{"formula": "single gas-phase pair of neutral Cl and Ag atoms", "case": "lowest electronic state found, relative to the separated-atom limit", "xc": "scalar-relativistic r2SCAN", "remark": "not checked against measurements", "interatomic potential at 1.2 Å [eV]": 44.11, "interatomic potential at 1.3 Å [eV]": 27.79, "interatomic potential at 1.4 Å [eV]": 16.95, "interatomic potential at 1.5 Å [eV]": 9.678, "interatomic potential at 1.6 Å [eV]": 4.814, "interatomic potential at 1.8 Å [eV]": -0.482}
{"formula": "amorphous SiO2 surface bearing 4.1 OH groups per nm²", "case": "reaction O-H* + InMe3 → O-InMe2* + CH4 (InMe3 = trimethylindium) at a full inhibitor layer of (dimethylamino)trimethylsilane (bound by SiMe3(NMe2) + H* → SiC3H9* + C2H7N; 2.8 per nm²), A = 1.45 nm², P = 10 Pa", "xc": "transition-state theory on ωB97M-V//r2SCAN+rVV10", "remark": "not checked against measurements; one patch of a glass that a learned potential made; the slab has a lower form; with estimated vibrations", "activation energy for reaction out of the adsorbed state from the Arrhenius equation at 250 °C [eV]": 1.30, "log10 k_fwd (k_fwd in s⁻¹, adsorbed reactant) at 250 °C": -3.1, "lg(k_rev/s⁻¹), T = 250 °C": -5.7, "log10 of the reaction probability per impingement at T = 250 °C": -13.7}
{"formula": "As1 Ga1", "xc": "r2SCAN + Boltzmann transport (3- and 4-phonon and isotope scattering)", "remark": "only informally compared with measurements", "lattice thermal conductivity κL at 200 K [W m-1 K-1]": 69.5, "lattice thermal conductivity κL at 300 K [W m-1 K-1]": 42.6, "lattice thermal conductivity κL at 400 K [W m-1 K-1]": 30.3, "lattice thermal conductivity κL at 600 K [W m-1 K-1]": 18.8, "experiment": "thermal conductivity = 0.46 W/(cm K) (300 K)"}
{"formula": "silicon solute at the Σ3[1-10](111) symmetrical tilt grain boundary in body-centered cubic molybdenum", "case": "best interstitial site found, one segregated atom per 0.69 nm² of boundary plane", "xc": "r2SCAN", "remark": "this method missed its lab check", "solute binding energy relative to a substitutional site in bulk Mo, negative if bound [eV]": -0.72}
{"formula": "low-density amorphous InGaZnO4 (5.53 g/cm³)", "case": "O atom (bonded to 1 Ga and 2 Zn; 3.19 Å from the defect) at an O vacancy holding one H (charge +1; as H on metal; the missing O was bonded to 1 Ga and 2 Zn; nearest metals Zn at 2.1 Å, Ga at 2.2 Å, Zn at 2.5 Å, Zn at 3.3 Å and Ga at 3.8 Å)", "xc": "r2SCAN", "remark": "not checked against measurements; a learned potential made the glass; includes a lasting rearrangement of the glass; without the cell's charged background, about 0.2 eV higher per unit of positive charge; with the core hole its sign may differ", "O 1s binding energy shift in the initial-state approximation, relative to the O mean in the pristine film [eV]": -0.26, "O 1s binding energy shift in the initial-state approximation, relative to the same atom without the defect [eV]": 0.20}
{"formula": "substitutional Ni atom in the top layer of Cu(111)", "xc": "r2SCAN+rVV10 on rescaled rev-vdW-DF2 geometries", "remark": "the same calculation in rev-vdW-DF2 missed its lab check on pure metals", "energy of substituting an atom from ferromagnetic solid nickel for copper, with the removed atom going to solid copper [eV]": 0.24, "segregation energy relative to the equivalent site 4.1 Å below the surface (negative if this site is favored) [eV]": 0.25}
{"formula": "bare W(110)", "case": "reaction [C2H3O2]* + Mo(NMe2)4 → NMe2* + [C2H3O2]Mo(NMe2)3* (Mo(NMe2)4 = tetrakis(dimethylamido)molybdenum) at a full inhibitor layer of acetic acid (bound by AcOH → C2H3O2* + ½ H2; 7.4 per nm²), less one molecule per cell,, 1.48 nm² cell, gas at 10 Pa", "xc": "transition-state theory on rev-vdW-DF2//r2SCAN+rVV10", "remark": "not checked against measurements; a structure isn't fully relaxed; from a constrained structure, not a true saddle; the final products' energy is unknown; with estimated vibrations", "log10 of the net rate per site in s⁻¹ at 150 °C, ignoring competing reactions": -80.9, "log10 of the net rate per site in s⁻¹ at 250 °C, ignoring competing reactions": -66.6, "log10 of the net rate per site in s⁻¹ at 350 °C, ignoring competing reactions": -56.9}
{"formula": "Hf1 O2", "sg": "Pca2_1, #29", "case": "Cr replacing Hf", "xc": "HSE06", "remark": "a charge may not be stable; this method missed its lab check", "maximum stable charge state [e]": 2}
{"formula": "SiF* + H* -> HF* + Si* step on the Rh(111) slab", "xc": "rev-vdW-DF2", "remark": "this method missed its lab check", "energy barrier measured from the isolated adsorbed reactants [eV]": 2.29}
{"formula": "hydroxylated monoclinic ZrO2(-111), with 4.5 bridging OH per nm²", "case": "reaction O-H* + HfCl4 → O-HfCl3* + HCl, 1.33 nm² cell", "xc": "ωB97M-V//r2SCAN+rVV10", "remark": "not checked against measurements", "reaction energy from the separated reactants to the adsorbed products [eV]": -2.51, "energy of the separated products relative to the separated reactants [eV]": -2.00, "by-product desorption energy [eV]": 0.51}
{"formula": "In-Ga-Zn oxide (amorphous, 4:1:1 metal atomic ratio)", "case": "Zn atom (bonded to 4 O; 2.51 Å from the defect) at interstitial H (charge +1; as a hydroxyl; nearest metals Zn at 2.5 Å, In at 2.6 Å, Ga at 2.6 Å, In at 2.7 Å and In at 3.0 Å)", "xc": "HSE06 on r2SCAN geometries", "remark": "such values missed their lab check; a learned potential made the glass", "nuclear quadrupole coupling constant C_Q of ⁶⁷Zn [MHz]": 21.2}
{"formula": "surface-hydroxylated (0001) α-Al2O3 (areal density of bridging OH = 15.3 nm⁻²)", "case": "O atom (in a molecule with no bond to the surface; bonded to H and C; accepting 2 H bonds from O, donating an H bond to O) of intact adsorbed MeOH, adsorbate coverage of 0.73 per nm²", "xc": "HSE06 ΔSCF on r2SCAN+rVV10 geometries", "remark": "not checked against measurements", "O 1s core-level shift relative to O bonded to H and C in gas-phase methanol [eV]": -2.26}
{"formula": "amorphous Si3N4 with 4.3 NH2 and 4.3 NH per nm²", "case": "trichloro(cyclopentadienyl)hafnium adsorbed on a full inhibitor layer of acetic acid (bound by AcOH + NH2* → C2H3O2* + NH3; 4.3 per nm²), less one molecule per cell,, 1.16 nm² cell", "xc": "HSE06-D3(BJ)//r2SCAN+rVV10", "remark": "not checked against measurements; one patch of a glass that a learned potential made; the slab has a lower form", "molecular ΔE_ads (negative for binding) [eV]": -1.54}
{"formula": "the reaction NH3* + Br* → NH2* + HBr* on Si-terminated NbSi2(10-12)", "xc": "r2SCAN+rVV10//rev-vdW-DF2", "remark": "not checked against measurements", "reaction energy for separately adsorbed reactants and products [eV]": 0.99}
{"formula": "surface dissociation step Ti(NH3)I4* + * → Ti(NH2)I4* + H* on N/Ti-terminated TiN(100)", "xc": "rev-vdW-DF2", "remark": "this method missed its lab check", "activation energy (Ea) relative to the adsorbed reactant state [eV]": 1.57}
{"formula": "periodic bulk crystal of LaCl3", "sg": "P63/m", "case": "etch reaction LaCl3(s) + pyridine(g) → LaCl3(py)(g) (py = pyridine)", "xc": "HSE06-D3(BJ)//r2SCAN+rVV10", "remark": "only r2SCAN+rVV10 has a lab check's verdict", "total reaction energy per atom removed [eV]": 2.24}
{"formula": "gaseous NiCl", "xc": "ωB97M-V//ωB97X-D3(BJ)", "multiplicity of the electronic ground state": 2}
{"formula": "amorphous In-Ga-Zn oxide (In:Ga:Zn = 5:1:6)", "case": "In atom (bonded to 6 O; 3.72 Å from the defect) at an O vacancy (charge 0; the missing O was bonded to 1 In, 1 Ga and 1 Zn; nearest metals Ga at 1.5 Å, Zn at 1.7 Å, In at 2.4 Å, Zn at 3.2 Å and In at 3.7 Å)", "xc": "r2SCAN", "remark": "not checked against measurements; a learned potential made the glass; with the core hole its sign may differ", "In 1s binding energy shift in the initial-state approximation, relative to the In mean in the pristine film [eV]": 0.04, "In 1s binding energy shift in the initial-state approximation, relative to the same atom without the defect [eV]": -0.02}
{"formula": "bare Ru(0001)", "case": "surface Ru atom (bonded to 9 Ru, and to Ti and Br of the adsorbate; level with the adsorbate-free surface's top heavy atom; one of 4 alike) beside intact adsorbed TiBr4, coverage 0.99 per nm²", "xc": "RPBE ΔSCF on r2SCAN+rVV10 geometries", "remark": "its lab check passed, but had no case like this; partly dissociated, with a bond stretched by over 18%", "Fermi-referenced Ru 3d5/2 XPS binding energy calibrated to a single measured peak [eV]": 279.76, "XPS chemical shift of Ru 3d5/2 from the substrate component [eV]": -0.24}
{"formula": "seventh transition state in the aqueous oxidation of the Ga-As bond of GaCl2(H2O)-AsH2 (a cluster model of GaAs) by Br2", "case": "3 further explicit waters, etchant at 1 mol/L, multistep oxidation; at this point: Ga-As breaks", "xc": "B3LYP-D4/C-PCM", "Ga–As(leaving group) distance [Å]": 3.043, "unsigned wavenumber of the imaginary mode [cm^-1]": 79}
{"formula": "the reaction Co(CH2CHCH2)(CO)3(g) + 2/3 Si3H8(g) → CoSi2(s) + 1/2 C2H4(g) + C2H2(g) + 3 CO(g) + 19/6 H2(g)", "xc": "r2SCAN+rVV10//rev-vdW-DF2", "remark": "this method missed its lab check, putting depositions too far uphill", "electronic contribution to the reaction energy [eV]": 3.26, "free energy change of the reaction at 200 °C, 1 bar of each gas [eV]": -0.81, "free energy change of the reaction at 300 °C, 1 bar of each gas [eV]": -1.55, "free energy change of the reaction at 400 °C, 1 bar of each gas [eV]": -2.30}
{"formula": "C4H6O5 in aqueous solution", "case": "singlet, protonated at alcohol O and carboxyl O ×2; ligand, in any protonation state: L-malate", "xc": "B3LYP-D4/C-PCM with 12 explicit outer waters", "mean H-bond count with outer waters (solute as donor)": 2.7, "average hydrogen-bond number ⟨NHB⟩ (donor: outer waters, acceptor: solute)": 4.7}
{"formula": "bilayer of H-WSTe (Te-W-S from the bottom) on WSe2 sliding from AbA BaB to AbA CbC stacking", "case": "atomic planes listed from the bottom, A/B/C for anions, layers strained to share one in-plane unit cell", "xc": "LDA", "remark": "not checked against measurements", "maximum lateral restoring force per unit area for interlayer sliding out of AbA BaB stacking [MPa]": 1066}
{"formula": "gas-phase reaction Al(CH3CH(CH2)CH3)2Br → Al(CH3CH(CH2)CH3)(CH3)Br + CH3CHCH2", "xc": "r2SCAN+rVV10//PBE0-D3(BJ)", "remark": "not checked against measurements", "enthalpy of reaction at 298 K [kJ mol⁻¹]": 82.1}
{"formula": "gaseous Si(nPr)Cl2", "case": "name: dichloro(propyl)silicon", "xc": "ωB97M-V//ωB97X-D3(BJ)", "contribution of silicon 3p atomic orbitals to the molecular orbital holding the excess electron in the relaxed anion [%]": 42, "contribution of silicon 3s atomic orbitals to the molecular orbital holding the excess electron in the relaxed anion [%]": 25, "contribution of chlorine 3p atomic orbitals to the molecular orbital holding the excess electron in the relaxed anion [%]": 18, "contribution of carbon 2p atomic orbitals to the molecular orbital holding the excess electron in the relaxed anion [%]": 10, "RMS radius of the excess-electron orbital in the relaxed anion [Å]": 2.0}
{"formula": "the gas-phase reaction [LiBr]2 → 2 LiBr", "xc": "a collision-limit estimate on r2SCAN-D4//PBE0-D3(BJ)", "remark": "not checked against measurements", "log10 k∞ (s⁻¹), upper bound, 200 °C": -5.4, "log10 k∞ (s⁻¹), upper bound, 300 °C": -1.6, "log10 k∞ (s⁻¹), upper bound, 400 °C": 1.0}
{"formula": "V_Ge center in the near-interface region of SiO2-on-Si0.75Ge0.25(001) with Si0.75Ge0.25 strained in plane to Si", "case": "2.1 Å from interface 1 on the Si0.75Ge0.25 side, at a site with 1 Ge and 3 Si nearest neighbours", "xc": "HSE06", "remark": "one site in one model", "total spin magnetic moment (q = +2) [Bohr magnetons]": 0.00, "shortest Si-Ge distance across the vacancy in charge state +2 [Å]": 2.47}
{"formula": "the gas-phase ligand exchange Ni(CH2CHCH2)Cp + AlH(CH3)2 → NiHCp + Al(CH2CHCH2)(CH3)2", "xc": "PBE0-D3(BJ)//ωB97X-D3(BJ)", "remark": "not checked against measurements", "ΔH_rxn at 298 K [kJ mol⁻¹]": 73.1}
{"formula": "V2AlC MAX phase", "sg": "P6_3/mmc, #194", "case": "monocrystalline with (10-10) top facet, current flow along [-12-10], zero surface specularity", "xc": "r2SCAN + a Boltzmann size-effect model", "remark": "not checked against measurements; its bulk resistivity comes from a calculation that missed its lab check", "resistivity at 295 K for a film thickness of 5 nm [μΩ·cm]": 22.5, "resistivity at 295 K for a film thickness of 10 nm [μΩ·cm]": 18.4, "resistivity at 295 K for a film thickness of 20 nm [μΩ·cm]": 16.1}
{"formula": "the reaction Ir(acac)(CO)2* + O* → Ir(CH3C(O)CC(CH3)O)(CO)2* + OH* on Ir(111) precovered with 5.0 O per nm²", "case": "1.61 nm² cell, acac: acetylacetonate", "xc": "harmonic transition-state theory on optB88-vdW//rev-vdW-DF2", "remark": "the same calculation in rev-vdW-DF2 missed its lab check on clean surfaces' barriers; may be too fast, as any rise to the separated fragments isn't counted", "log10 of the forward reaction rate per site in s⁻¹ at unit coverages and 200 °C": -6.6, "log10 of the forward reaction rate per site in s⁻¹ at unit coverages and 300 °C": -3.4, "log10 of the forward reaction rate per site in s⁻¹ at unit coverages and 400 °C": -1.1}
{"formula": "gas-phase dissociation SnCl4(PMe3) → SnCl3(PMe3) + Cl", "xc": "B2GP-PLYP-D3(BJ)//ωB97X-D3(BJ)", "remark": "not checked against measurements", "bond dissociation energy (BDE) at 0 K [eV]": 3.32}
{"formula": "CH3CN on Al/Co-terminated CoAl(110)", "xc": "detailed balance with unit sticking on optB88-vdW//rev-vdW-DF2", "remark": "the same calculation in rev-vdW-DF2 missed its lab check on binding energies", "log10 k_des (s⁻¹) at 200 °C": -4.2, "log10 k_des (s⁻¹) at 300 °C": -0.5, "log10 k_des (s⁻¹) at 400 °C": 2.1}